DFT results

- chalcopyrite CGSe, Ru_Cu defect, 1 out of 10: r2SCAN lattice parameter along the a axis 5.623 Å, c-axis length 11.13 Å, mean distance between the dopant and its 4 nearest neighbours 2.489 Å, atomic volume change ΔΩ/Ω_0 0.808 %
- cubic barium silicide, Ge_Si defect, 1 out of 32: r2SCAN lattice parameter along the a axis 6.744 Å, mean distance between the dopant and its 3 nearest neighbours 2.522 Å, atomic volume change ΔΩ/Ω_0 0.336 %
- Pa in I4/mmm, Y substituting for Pa, 1 in 32: r2SCAN lattice parameter along the a axis 3.933 Å, c-axis length 3.179 Å, mean distance between the dopant and its 10 nearest neighbours 3.251 Å, atomic volume change ΔΩ/Ω_0 0.590 %
- La3AuAl3 in C2/m: PBEsol lattice parameter along the a axis 10.79 Å, b-axis lattice constant 4.719 Å, c-axis length 13.68 Å